Computed values

In-on-Hf substitutional defect near the amorphous HfO2/amorphous InGa3Zn2O8 heterointerface (distance to interface 1 = 5.7 Å, in a-HfO2, O coordination number 7) was studied in r²SCAN (remark: one site in one model; a metastable level in HSE06; the glass itself may hold the carrier; involves a charge at which the stack's own anions bond to each other; the same calculation in HSE06 missed its lab check), where its thermodynamic charge-state transition energy (+1/0) measured from the valence band top of amorphous InGa3Zn2O8 equals 0.90 eV.
N-on-O substitutional defect near the amorphous Al2O3/amorphous InGa3Zn2O8 heterointerface (at a depth of 6.3 Å in amorphous InGa3Zn2O8 from interface 1, with 1 Ga, 2 In and 1 Zn nearest neighbors) was studied in TASK (remark: one site in one model; a metastable level in HSE06; not converged with the cell's size; the same calculation in HSE06 missed its lab check), where its thermodynamic charge-state transition energy (+1/0) measured from the valence band top of amorphous InGa3Zn2O8 equals 1.04 eV.